{"formula": "MoSeTe3Zr", "sg": "#156", "case": "neutral Mo monovacancy, supercell of 24 atoms", "xc": "r2SCAN+rVV10", "N(E) within ~0.4 eV of EF [states/eV per atom]": 0.565}
{"formula": "intermetallic Sc3Pd2Ga4", "sg": "#174", "xc": "r²SCAN", "N(E) within ~0.4 eV of EF [states/eV per atom]": 0.359}
{"formula": "SnSSe", "case": "sheet", "xc": "r²SCAN", "CBM depth below vacuum [eV]": 5.2}
{"formula": "MgBeZnTe3", "sg": "P3m1", "case": "(11-20) surface, 10.6 Å film", "xc": "HSE06", "average nearest-neighbor distance ⟨dNN⟩ [Å]": 2.540, "geometric slab thickness excluding atomic radii [Å]": 9.352, "minimum atomic pair distance r_min [Å]": 2.377}
{"formula": "P2SbSr4", "sg": "#122", "case": "Ge-for-Sb substitution, substituted fraction x = 1/4", "xc": "HSE06", "substitution energy [eV]": 1.6}
{"formula": "HfNb2Mo", "sg": "P4/mmm", "xc": "LDA", "N(E) within ~0.2 eV of EF [states/eV per atom]": 1.227, "Fermi-surface average of vF [10⁵ m/s]": 4.147}
{"formula": "Rb4In4Po3Te", "sg": "Cm", "xc": "r²SCAN", "volume per atom [Å3/atom]": 42}
{"formula": "La2Au6Al", "sg": "P-3m1", "case": "(11-20) surface, 6.3 Å film", "xc": "HSE06", "theoretical band gap Eg [eV]": 0.0}
{"formula": "La3Pt4Zn4", "sg": "C2/m", "case": "Ga substituting for Zn, 1 in 12", "xc": "HSEsol", "N(E) within ~0.4 eV of EF [states/eV per atom]": 0.425}
{"formula": "Ru3RhAl4", "sg": "I4/mmm", "xc": "HSE06", "N(E) within ~0.2 eV of EF [states/eV per atom]": 0.406}
{"formula": "Y2RhAl4Ge2 (yttrium rhodium aluminum germanide)", "sg": "#139", "case": "(100) surface, 4.2 Å thick layer", "xc": "r²SCAN", "average nearest-neighbor distance ⟨dNN⟩ [Å]": 2.634, "geometric slab thickness excluding atomic radii [Å]": 2.793, "minimum atomic pair distance r_min [Å]": 2.506}
{"formula": "Cs2LiO4P", "sg": "#36", "case": "Mg-for-Li substitution, substituted fraction x = 1/4", "xc": "r²SCAN", "cell spin magnetic moment [μB]": 1, "maximum atom-resolved spin moment [μB]": 0.050}
{"formula": "intermetallic AuAl", "sg": "#140", "case": "(101) surface, 10.5 Å thick layer", "xc": "r2SCAN+SOC", "remark": "doubtful: it includes the strain energy of another functional's geometry", "γ_surf [J m⁻²]": 1.2}
{"formula": "ordered GeS0.4Se0.4Te0.2", "sg": "#160", "case": "(11-20) surface, 7.8 Å thick layer", "xc": "HSE12+SOC", "remark": "doubtful: it includes the strain energy of another functional's geometry", "γ_surf [J m⁻²]": 0.1}
{"formula": "intermetallic Hf6PtIn2", "sg": "#189", "xc": "vdW-DF3-opt1", "N(E) within ~0.4 eV of EF [states/eV per atom]": 0.974}
{"formula": "YbOBr", "sg": "P4/nmm", "xc": "optB86b-vdW", "remark": "doubtful; 4f levels left out", "theoretical maximum bandgap in the neighbourhood of the Fermi energy [eV]": 4.147}
{"formula": "Mo3S7SeTa", "sg": "#156", "case": "Cl-for-Se substitution, substituted fraction x = 1/4", "xc": "PET-OMAD-S (machine-learned potential)", "remark": "doubtful: it includes the strain energy of another functional's geometry", "substitution energy [eV]": 0.3}
{"formula": "intermetallic Ti10Sn7", "sg": "#162", "xc": "GGA-PBEsol", "wavenumber of the lowest-lying optical phonon at the Brillouin zone centre (negative if imaginary) [cm⁻¹]": 73.46}
{"formula": "Pd", "sg": "#166", "case": "(0001) surface, 6.8 Å thick layer", "xc": "r²SCAN", "electron work function [eV]": 5.3, "measured": "Pd (Fm-3m): work function = 4.99 eV (value at 0 K, vacuum thermionic emission)"}
{"formula": "Y3Mn2Ge7 (yttrium manganese germanide)", "sg": "#65", "xc": "MACE-MPA-0 (machine-learned potential)", "formation energy from the elements [eV/atom]": -0.5}
{"formula": "intermetallic Ba5Sr2", "case": "slab model of the (11-20) surface, t_film ≈ 10 Å, surface ∥ parent {110}_cubic", "xc": "r²SCAN", "theoretical band gap Eg [eV]": 0.0}
{"formula": "B2Bi2Rh6Sn3", "sg": "#189", "case": "neutral Bi monovacancy, supercell of 26 atoms", "xc": "r²SCAN", "N(E) within ~0.4 eV of EF [states/eV per atom]": 0.369}
{"formula": "PdF5 (palladium fluoride)", "sg": "#15", "case": "neutral F monovacancy (site 3 of 3), 36-atom cell, Pd-rich growth conditions", "xc": "HSE06+D3(BJ)", "remark": "doubtful: it includes the strain energy of another functional's geometry", "defect formation energy [eV]": -0.8}
{"formula": "YAu2Al4Si (yttrium gold aluminum silicide)", "sg": "#129", "case": "Pt-for-Au substitution (5-fold site), substituted fraction x = 1/8", "xc": "r2SCAN+D3(BJ)-ATM+SOC", "substitution energy [eV]": -1.4}